Computed values

tetragonal HfCuSn (I4/mmm, no. 139), Bi_Sn center, substituted fraction x = 1/10 / HSE06 / ΔE_sub: 0.60 eV
HgZnTe2 (P1), Al substituting for Zn (site 1 of 3), 1 in 6 / PET-OMAD-S+D3(BJ) (machine-learned potential) / ΔE_sub: 0.08 eV
orthorhombic AuAg5In2 (Pbam, no. 55), Li_Ag center (site 3 of 3), substituted fraction x = 1/20 / HSE06 (remark: doubtful: it includes the strain energy of another functional's geometry) / ΔE_sub: -0.68 eV
stannite Cu2HgGeS4 (I-42m, no. 121), Zn_Cu center, substituted fraction x = 1/8 / r²SCAN / ΔE_sub: 0.06 eV
monoclinic Sn5Ge7 (P2, no. 3), In_Ge center (site 4 of 4), substituted fraction x = 1/14 / MS-B86bl (remark: doubtful: it includes the strain energy of another functional's geometry) / ΔE_sub: 0.35 eV
zincblende AlP, W_Al center, substituted fraction x = 1/27 / r²SCAN (remark: doubtful) / ΔE_sub: 3.84 eV
Li2HfCl6, S substituting for Cl in a sheet, 1 in 24 / r2SCAN+D3(BJ) (remark: doubtful: it includes the strain energy of another functional's geometry) / ΔE_sub: 3.08 eV
tetragonal ordered Hf0.25Ti0.75N (I4/mmm, no. 139), B_N center (next to 1 Hf and 5 Ti), substituted fraction x = 1/16 / PBEsol / ΔE_sub: 2.57 eV
Cu2Cr3TaS8 (R-3m), Ni substituting for Cr, 1 in 6 / PBEsol (remark: not the ground state) / ΔE_sub: 1.09 eV
orthorhombic KHS (Cmcm, no. 63), Sb_S center, substituted fraction x = 1/8 / LDA (remark: doubtful: it includes the strain energy of another functional's geometry) / ΔE_sub: 3.44 eV
Zr5NiSb3 (P63/mcm), Sc substituting for Zr (8-fold site), 1 in 20 / HSE06 / ΔE_sub: 0.06 eV
triclinic BiTe2Br4 (P-1, no. 2), I_Te center (site 2 of 2), substituted fraction x = 1/8 / LDA (remark: doubtful: it includes the strain energy of another functional's geometry) / ΔE_sub: -0.17 eV
monoclinic PtTeSe4 (C2/m, no. 12), P_Se center (2-fold site), substituted fraction x = 1/24 / rVV10 / ΔE_sub: 0.36 eV
beta-Mg2SiO4, Ag_Si center, substituted fraction x = 1/8 / LDA (remark: doubtful: it includes the strain energy of another functional's geometry) / ΔE_sub: 11.99 eV
cubic NbFe4Rh (F-43m, no. 216), Mo_Nb center, substituted fraction x = 1/4 / PET-OMat-S (machine-learned potential) / ΔE_sub: 0.65 eV
tetragonal AuAg2Sn (P4/mmm, no. 123), Cu_Ag center, substituted fraction x = 1/16 / HSE06 (remark: doubtful: it includes the strain energy of another functional's geometry) / ΔE_sub: 0.15 eV